Computed values

PET-MAD-S 1.6 (machine-learned potential) gives InGa4AlSb6 (space group P3m1) an E_form of -0.22 eV per atom.